DFT results

formula & space group & system & method & remark & ionisation energy [eV] \\
\hline
Be$_2$Pr$_2$GeO$_7$ & No. 113 & (101) face, outermost layer Pr, subsurface 2 O, from the bulk band edges & r²SCAN & 4f levels left out & 6.13 \\